DFT results

We ran rev-vdW-DF2 on Ru_Ta defect at a depth of 0.9 Å in N-terminated ε-TaN(10-11) and found that its Ru z-coordinate relative to the top atoms of the clean slab (positive towards vacuum) is -1.12 Å, its shift of Ru from its lattice site is 0.32 Å, its d_min(Ru–N) is 2.02 Å, its d_min(Ru–Ta) is 2.54 Å, its Bader charge of the ruthenium atom is 0.21 e and its largest atomic displacement in the host lattice is 0.10 Å.